Calculated properties

Crystal	Symmetry	Case	Functional	Remark	Result
β-Ga2O3	C2/m	Ti on Ga's site next to Zn on Ga's site, charge +1, spin 1/2, on the Ga site with 4 O at a mean 1.84 Å and the Ga site with 6 O at a mean 2.00 Å, about C1 symmetry, nucleus: Ga with 6 O at 1.93 to 2.07 Å, 2.04 Å from the atom with the most spin	PBEsol on HSE06 geometries	the sign means little, as η is near 1	nuclear quadrupole coupling constant (NQCC) of gallium-69 9.90 MHz
wurtzite gallium mononitride	P6_3mc	In at the Ga position adjacent to Mn at the Ga position, charge -1, spin 5/2, about Cs symmetry, nucleus: Ga with 4 N at 1.90 to 1.97 Å, 3.17 Å from the atom with the most spin	HSE06	-	nuclear quadrupole coupling constant (NQCC) of gallium-69 -13.4 MHz; η_EFG 0.38; spin density integrated over the atom's Voronoi cell 0.007 electrons; s contribution to the site's PAW-sphere spin magnetisation 0.002 electrons; integrated p spin density inside the atomic PAW sphere 0.003 electrons; integrated d spin density inside the atomic PAW sphere 0.002 electrons
B1 magnesium monoxide	-	B at the Mg position adjacent to Ga at the Mg position, charge +1, spin 1/2, about Cs symmetry, nucleus: Ga with 6 O at 1.96 to 2.13 Å, part of the defect, 3.47 Å from the atom with the most spin	HSE06	this charge is never the stable one	nuclear quadrupole coupling constant (NQCC) of gallium-69 -9.52 MHz; η_EFG 0.68; spin density integrated over the atom's Voronoi cell 0.000 electrons; integrated p spin density inside the atomic PAW sphere -0.001 electrons
monoclinic zirconium oxide	-	Ga at the Zr position adjacent to Si at the Zr position, charge 0, spin 1/2, about C1 symmetry, nucleus: Ga with 6 O at 1.92 to 2.10 Å, part of the defect, 4.93 Å from the atom with the most spin	HSE06	a lower, rearranged state exists	nuclear quadrupole coupling constant (NQCC) of gallium-69 20.6 MHz; η_EFG 0.45; spin density integrated over the atom's Voronoi cell 0.000 electrons
quartz (silicon(IV) oxide)	P3_221	Al at the Si position adjacent to Ga at the Si position, charge -1, spin 1/2, about C1 symmetry, nucleus: Ga with 4 O at 1.78 to 1.90 Å, part of the defect, 1.9 Å from the atom with the most spin	HSE06	-	nuclear quadrupole coupling constant (NQCC) of gallium-69 32.9 MHz; η_EFG 0.11; spin density integrated over the atom's Voronoi cell -0.005 electrons; s contribution to the site's PAW-sphere spin magnetisation -0.005 electrons; integrated p spin density inside the atomic PAW sphere -0.010 electrons; integrated d spin density inside the atomic PAW sphere 0.005 electrons
InGaZnO4 (indium gallium zinc oxide)	P2/m	Al at the Zn position adjacent to Li at the Zn position, Ga and Zn ordered in rows, charge +1, spin 1/2, about C1 symmetry, nucleus: Ga with 4 O at 1.84 to 1.89 Å, 2.63 Å from the atom with the most spin	HSE06	-	nuclear quadrupole coupling constant (NQCC) of gallium-69 -8.64 MHz; η_EFG 0.76; spin density integrated over the atom's Voronoi cell -0.005 electrons; s contribution to the site's PAW-sphere spin magnetisation -0.003 electrons; integrated p spin density inside the atomic PAW sphere -0.005 electrons; integrated d spin density inside the atomic PAW sphere 0.001 electrons
α-Al2O3	R-3c	F on O's site next to Ga on Al's site, charge 0, spin 1/2, about C1 symmetry, nucleus: Ga with 5 O at 1.93 to 2.25 Å, part of the defect and with the most spin	HSE06	this charge is never the stable one	nuclear quadrupole coupling constant (NQCC) of gallium-69 16.6 MHz; η_EFG 0.22; spin density integrated over the atom's Voronoi cell 0.478 electrons; s contribution to the site's PAW-sphere spin magnetisation 0.358 electrons; integrated p spin density inside the atomic PAW sphere 0.089 electrons; integrated d spin density inside the atomic PAW sphere 0.002 electrons
ordered Hf0.5Zr0.5O2	Pc	C at the O position adjacent to Ga at the Hf position, polar orthorhombic phase, Hf and Zr in alternate (001) planes, charge 0, spin 1/2, on the O site with 2 Hf and 1 Zr at a mean 2.11 Å, about C1 symmetry, nucleus: Ga with 3 O at 1.83 to 1.97 Å and 1 C at 1.90 Å, part of the defect, 1.9 Å from the atom with the most spin	r2SCAN on HSE06 geometries	this charge is never the stable one	nuclear quadrupole coupling constant (NQCC) of gallium-69 -73.1 MHz; spin density integrated over the atom's Voronoi cell 0.007 electrons